Formula  Symmetry  Functional  Result
SrRuTaO6  P312  r2SCAN shifted to the HSE06 gap  ordinary-ray index of refraction at a wavelength of 589 nm 2.34; RI at 589 nm (along c) 2.09
Bi(SH)S  #62  r2SCAN+rVV10  energy separation between the two highest valence bands 0.16 eV